DFT results

DFT (r2SCAN) run on Sr-Ga-Sn compound SrGaSn (P6_3/mmc) finished: max. phonon frequency = 199 1/cm, average phonon wavenumber = 116 1/cm, first-moment Debye temperature = 223 K, largest phonon DOS gap = 17 1/cm, vibrational energy at 0 K = 21.7 meV atom⁻¹, c_V(298 K) = 0.263 J/(g K)
r2SCAN+rVV10 run on strontium lanthanum silver sulfide (SrLaAgS3) (Pnma) finished: max. phonon frequency = 290 1/cm, average phonon wavenumber = 159 1/cm, first-moment Debye temperature = 304 K, largest phonon DOS gap = 12 1/cm, vibrational energy at 0 K = 29.5 meV atom⁻¹, c_V(298 K) = 0.328 J/(g K)
DFT (r2SCAN) run on strontium rhodium titanium oxide (Sr3RhTi2O9) (P-3m1) (remark: has imaginary modes; may be too low, without LO-TO splitting) finished: max. phonon frequency = 826 1/cm
r2SCAN+rVV10 run on Ca3As4 (Fdd2) finished: max. phonon frequency = 252 1/cm, highest Γ-point LO phonon wavenumber = 252 1/cm, average phonon wavenumber = 152 1/cm, first-moment Debye temperature = 292 K, largest phonon DOS gap = 0 1/cm, vibrational energy at 0 K = 28.3 meV atom⁻¹
r2SCAN+U run on lithium yttrium molybdenum oxide (LiYMo3O8) (P3m1) finished: max. phonon frequency = 815 1/cm, highest Γ-point LO phonon wavenumber = 815 1/cm, average phonon wavenumber = 374 1/cm, first-moment Debye temperature = 717 K, largest phonon DOS gap = 88 1/cm, vibrational energy at 0 K = 69.5 meV atom⁻¹
DFT (r2SCAN) run on zinc silicide (ZnSi64) (P-43m) (remark: may be too low, without LO-TO splitting) finished: max. phonon frequency = 510 1/cm
DFT (r2SCAN) run on cesium zinc hydride (Cs3ZnH5) (I4/mcm) finished: max. phonon frequency = 1516 1/cm, average phonon wavenumber = 469 1/cm, first-moment Debye temperature = 899 K, largest phonon DOS gap = 673 1/cm, vibrational energy at 0 K = 87.2 meV atom⁻¹, c_V(298 K) = 0.325 J/(g K)
DFT (r2SCAN) run on barium lanthanum zirconium nitride (BaLaZrN3) (P2_1/m) finished: max. phonon frequency = 684 1/cm, highest Γ-point LO phonon wavenumber = 658 1/cm, average phonon wavenumber = 261 1/cm, first-moment Debye temperature = 500 K, largest phonon DOS gap = 0 1/cm, vibrational energy at 0 K = 48.5 meV atom⁻¹